compound, symmetry, case, functional, result
Y4HfZr3Sb4, C2/m, -, r2SCAN+rVV10, formation energy -0.95 eV/atom
NaLaSrSSe2, No. 63, lattice fixed to that of SrLaAgSSe2, HSE06, theoretical smallest direct gap 2.836 eV